Q: What does r2SCAN+rVV10 give for the etch step (*Si)(*SiH)2SiH + HBr(g) → (*Si)(*SiH)SiHBr + *SiH2 (HBr breaking the Si-Si chain bond) on H-covered Si(110) with one adatom bound to each topmost Si (1.25 nm² surface cell) (remark: not checked against measurements)?
A: The adsorption energy ΔE_ads of the unreacted species (more negative = more strongly bound) is -0.15 eV and the E_rxn (product minus isolated reactants) is 0.10 eV.

Q: What does HSE06-D3(BJ)//r2SCAN+rVV10 with a ωB97M-V cluster correction give for the etch step (*O)SiF3 + H2S(g) → *OH + SiF3(SH)(g) (H2S breaking the last Si-O back bond; once the site has reacted with 2 HF) on α-cristobalite SiO2(101) slab terminated by 4.9 single Si–OH groups per nm² of surface (1.63 nm² surface cell) (remark: not checked against measurements)?
A: The adsorption energy ΔE_ads of the unreacted species (more negative = more strongly bound) is -0.49 eV, the ΔE_rxn with reactants and products at infinite separation is 0.87 eV, the adsorbed product complex energy with respect to the isolated reactants is 0.29 eV and the desorption energy of the gas-phase product is 0.58 eV.